Simulation summary

With rev-vdW-DF2//r2SCAN+rVV10, we obtain for the reaction PH3 → PH2* + H* on p(2×2) asymmetric-dimer structure of clean Si(100) (surface cell area 1.18 nm²) (remark: r2SCAN+rVV10 missed its lab check on barriers; a lower path may exist) an activation barrier (from the adsorbed state) of 0.41 eV and a transition-state energy (relative to the separated reactants) of -0.72 eV.
With HSE06-D3(BJ)//r2SCAN+rVV10 with a CCSD(T) cluster correction, we obtain for the etch step (*O)2SiF2 + HF(g) + HF(g) → (*O)SiF3 + *OH + HF(g) (HF breaking the Si-O back bond, with a second HF as the proton's relay; once the site has reacted with 1 HF) on α-cristobalite SiO2(101) with 4.9 F per nm² (1.63 nm² cell) (remark: r2SCAN+rVV10 missed its lab check on barriers) an activation barrier (from the adsorbed state) of 1.12 eV, a transition-state energy (relative to the separated reactants) of 0.62 eV and a reverse barrier (from the adsorbed products) of 0.96 eV.
With HSE06-D3(BJ)//r2SCAN+rVV10, we obtain for the reaction N-H* + SiH3Cl → N-SiH2Cl* + H2 on amorphous Si3N4 with 4.3 NH2 and 4.3 NH per nm² (1.16 nm² cell) (remark: r2SCAN+rVV10 missed its lab check on barriers; its edge-sharing tetrahedra may be unusually reactive; one patch of a glass that a learned potential made; other bonds change too; the slab has a lower form) an activation barrier (from the adsorbed state) of 1.60 eV and a transition-state energy (relative to the separated reactants) of 0.56 eV.
With HSE06-D3(BJ)//r2SCAN+rVV10 with a CCSD(T) cluster correction, we obtain for the reaction F* + H* → HF(g) (recombinative desorption) at two bonded surface atoms (Ge-F and Ge-H) on otherwise H-covered Si(110) (1.25 nm² cell) (remark: r2SCAN+rVV10 missed its lab check on barriers) an activation barrier of 2.34 eV and a reverse barrier (from the adsorbed products) of 0.71 eV.
With r2SCAN+rVV10, we obtain for the reaction SiHCl3(g) → SiCl3* + H* (dissociative adsorption; SiCl3 goes to the C atom and H to the Si atom) at an atom of a step's edge and the lower terrace's nearest (bare Si and bare C) on otherwise hydrogen-covered (000-1) face of 4H-SiC with bilayer steps (2.62 nm² supercell) (remark: this method missed its lab check on barriers; no saddle was found) an activation barrier (from the start of the path) of 0.00 eV.
With rev-vdW-DF2//r2SCAN+rVV10, we obtain for the reaction C3H9OSi* + H* → C3H10OSi at a full inhibitor layer of methoxytrimethylsilane (bound by SiMe3(OMe) + H* → SiC3H9* + CH4O; 2.5 per nm²) on amorphous HfO2 with 6.7 OH per nm² (1.19 nm² cell) (remark: r2SCAN+rVV10 missed its lab check on layers' densities and losses; one patch of a glass that a learned potential made) an activation barrier of 0.73 eV, a reaction energy (to the adsorbed products) of 0.72 eV, a reaction energy (to the separated products) of 2.01 eV and a desorption energy of the gaseous product of 1.30 eV.